transition-state theory on HSE06-D3(BJ)//r2SCAN+rVV10 run on otherwise clean germanium(001)-2×1, strained by −1.5% in-plane, reaction GeH3* → GeH2* + H* (decomposition of an adsorbed fragment; the group's H moves to a surface Ge atom that is three or more bonds from its site) at the two atoms of one dimer (Ge-GeH3 and Ge-H), in-plane supercell area 2.48 nm² (remark: r2SCAN+rVV10 missed its lab check on barriers; a lower path may exist) finished: log10 of the rate constant of crossing the barrier in s⁻¹ (300 °C) = 1.4, log10 of the rate constant of crossing the barrier in s⁻¹ (400 °C) = 3.0, log10 of the rate constant of crossing the barrier in s⁻¹ (500 °C) = 4.3
transition-state theory on r2SCAN+rVV10 run on hydroxylated β-Ga₂O₃(010) surface (5.8 terminal OH nm⁻², 5.8 bridging OH nm⁻²), reaction O-H* + GaMe2(OiPr) → O-GaMe(OiPr)* + CH4 (first ligand exchange), in-plane supercell area 1.37 nm² (remark: this method missed its lab check on barriers; a higher saddle may lie on the way; other bonds change too) finished: log10 of the rate constant of crossing the barrier in s⁻¹ (from the adsorbed state, 100 °C) = -3.3, log10 of the rate constant of crossing the barrier in s⁻¹ (from the adsorbed state, 200 °C) = 0.0, log10 of the rate constant of crossing the barrier in s⁻¹ (from the adsorbed state, 300 °C) = 2.2, log10 of the rate constant of crossing the barrier in s⁻¹ (from the adsorbed state, 400 °C) = 3.7
transition-state theory on r2SCAN+rVV10 run on hydroxylated α-Al₂O₃ (0001) with a bridging OH density of 15.3 nm⁻², reaction O-H* + Pt(MeCp)Me3 → O-Pt(MeCp)Me2* + CH4 (first ligand exchange), A_cell = 1.37 nm² (remark: this method missed its lab check on barriers) finished: log10 of the rate constant of crossing the barrier in s⁻¹ (from the adsorbed state, 100 °C) = -15.5, log10 of the rate constant of crossing the barrier in s⁻¹ (from the adsorbed state, 200 °C) = -9.7, log10 of the rate constant of crossing the barrier in s⁻¹ (from the adsorbed state, 300 °C) = -5.9, log10 of the rate constant of crossing the barrier in s⁻¹ (from the adsorbed state, 400 °C) = -3.2
transition-state theory on r2SCAN+rVV10 run on bare Pt(111) surface, reaction WF6 → WF5* + F* (dissociative adsorption), in-plane supercell area 1.07 nm² (remark: this method missed its lab check on barriers; a higher saddle may lie on the way; its electronic state is in doubt) finished: log10 of the rate constant of crossing the barrier in s⁻¹ (from the adsorbed state, 300 °C) = 3.8, log10 of the rate constant of crossing the barrier in s⁻¹ (from the adsorbed state, 400 °C) = 5.1
transition-state theory on r2SCAN+rVV10 run on clean Si(001)-2×1, reaction NH3(g) → NH2* + H* (dissociative adsorption) at neighbouring atoms of two dimers in one row (bare Si and bare Si), 2.36 nm² cell (remark: this method missed its lab check on barriers; a state with two lone dangling bonds may have a lower, spin-polarized form) finished: log10 of the rate constant of crossing the barrier in s⁻¹ (from the adsorbed state, 400 °C) = 7.1, log10 of the rate constant of crossing the barrier in s⁻¹ (from the adsorbed state, 600 °C) = 8.3, log10 of the rate constant of crossing the barrier in s⁻¹ (from the adsorbed state, 800 °C) = 9.1, log10 of the rate constant of crossing the barrier in s⁻¹ (from the adsorbed state, 1000 °C) = 9.7
transition-state theory on RPBE//r2SCAN+rVV10 run on α-cristobalite SiO₂(101) with a single-silanol surface concentration of 4.9 × 10¹⁴ cm⁻², reaction O-Hf(OiPr)3* → O-Hf(OH)(OiPr)2* + MeCH=CH2 (alkene elimination; following O-H* + Hf(OiPr)4 → O-Hf(OiPr)3* + iPrOH; the grafted Hf is bonded to one O and one OH of the surface), A_cell = 1.63 nm² (remark: not checked against measurements) finished: log10 of the rate constant of crossing the barrier in s⁻¹ (100 °C) = -7.3, log10 of the rate constant of crossing the barrier in s⁻¹ (200 °C) = -3.1, log10 of the rate constant of crossing the barrier in s⁻¹ (300 °C) = -0.3, log10 of the rate constant of crossing the barrier in s⁻¹ (400 °C) = 1.6
transition-state theory on ωB97M-V//r2SCAN+rVV10 run on clean GaP(110), reaction Be (adatom) + Ga (top layer) → Be (top layer) + Ga (adatom) (an adatom's exchange into the top layer), 1.25 nm² cell (remark: not checked against measurements) finished: log10 of the rate constant of crossing the barrier in s⁻¹ (400 °C) = 9.6, log10 of the rate constant of crossing the barrier in s⁻¹ (550 °C) = 10.2, log10 of the rate constant of crossing the barrier in s⁻¹ (700 °C) = 10.6
transition-state theory on HSE06-D3(BJ)//r2SCAN+rVV10 run on a-Si₃N₄ with coverages of 4.3 nm⁻² for F and 4.3 nm⁻² for NH, etch step (*N)2(*NH)SiF + HF(g) + HF(g) → (*N)(*NH)SiF2 + *NH + HF(g) (HF breaking the Si-N back bond (to *N), with a second HF as the proton's relay), cleavage of the 1.80 Å bond of the Si initially coordinated by F at 1.59 Å and N at 1.69, 1.80 and 1.84 Å, cell area 1.16 nm² (remark: r2SCAN+rVV10 missed its lab check on barriers; its edge-sharing tetrahedra may be unusually reactive; one patch of a glass that a learned potential made; one site of one small amorphous model; the surface is metastable, as it has a lower form) finished: log10 of the rate constant of crossing the barrier in s⁻¹ (from the adsorbed state, 25 °C) = -11.5, log10 of the rate constant of crossing the barrier in s⁻¹ (from the adsorbed state, 250 °C) = -1.7, log10 of the rate constant of crossing the barrier in s⁻¹ (from the adsorbed state, 600 °C) = 3.5